First-principles data

crystal, space group, system, method, remark, result
Nb2Pt3S8Se2, "P-3m1, trigonal", -, r²SCAN+D3(BJ), -, lattice constant a 3.510 Å; lattice constant c 27.83 Å
C15 TiCo2, Fd-3m, "Ca substituting for Ti, 1 in 8", DFT (PBEsol), -, substitution energy 2.0 eV
Hg2SiTe4(101), "I-42m, tetragonal", 11.1 Å film, hybrid DFT (HSE06), -, ionization potential 5.7 eV
ZrS2, "Fd-3m, cubic", -, HISS, -, calculated smallest direct gap 1.637 eV
FeCo4Al3, P4/mmm, -, DFT (PBEsol), -, elastic constant C13 157.9 GPa; elastic constant C33 274.3 GPa; elastic constant C44 151.3 GPa; largest spin moment on one atom 2.814 μB; Poisson's ratio (Hill average) 0.269; longitudinal speed of sound in a polycrystal 7.054 km/s
ordered ScAs0.5Sb0.5, "R-3m, rhombohedral", -, OFR2, -, calculated band gap 0.0 eV
TaNb5Ga2N2, Amm2, -, DFT (PBEsol), -, density of states within about 0.4 eV of the Fermi level 0.469 states/eV per atom; shear modulus (Hill average) 103.3 GPa; Young's modulus (Hill average) 268.7 GPa; highest zone-centre vibration of the computed cell 608.3 cm⁻¹; energy of mixing from Ta3GaN and Nb3GaN in the Cmcm structure -2.933 meV/atom; Poisson's ratio (Hill average) 0.301
Ru3Ni2Al5, "P2/m, monoclinic", -, DFT-LDA, -, density of states within about 0.4 eV of the Fermi level 0.311 states/eV per atom
A15 Mo3Ge, -, -, HISS, -, density of states within about 0.4 eV of the Fermi level 0.377 states/eV per atom
FrPbSb(010), "C2/m, monoclinic", 9.2 Å film, SG4, doubtful: it includes the strain energy of another functional's geometry, surface energy 0.3 J/m²
ZrCuGaS3, Cmcm, "neutral Cu-on-S antisite (3-fold site), 36-atom cell, from the pure elements", DFT (PBEsol), -, defect formation energy 3.2 eV
Mg9Si5, "P6_3/m, hexagonal", "germanium incorporated on the silicon sublattice (Ge_Si) (site 2 of 3), 1 in 10", DFT (PBEsol), -, density of states within about 0.4 eV of the Fermi level 0.130 states/eV per atom
ZrAu2, I4/mmm, "(110) surface, 12.5 Å film", DFT (PBEsol), -, surface energy 1.3 J/m²
AlN, -, "bromine incorporated on the nitrogen sublattice (Br_N), 1 in 36", hybrid DFT (HSE06), -, substitution energy 10.0 eV
ScMo2Al4, "I4/mmm, tetragonal", -, DFT (PBEsol), -, lowest optical phonon at the zone centre (negative if imaginary) 138.2 cm⁻¹
Y2Sb(100), "P4/nmm, tetragonal", 8.8 Å film, PET-MAD-S 1.6 (machine-learned potential), -, surface energy 1.0 J/m²